Simulation summary

| compound | symmetry | theory | remark | ΔE_mix vs. P63/mmc Cs3AgO and P63/mmc Cs3CuO [meV/atom] |
|---|---|---|---|---|
| Cs6CuAgO2 | P-6m2, hexagonal | PBE0 | doubtful: it includes the strain energy of another functional's geometry | 0.138 |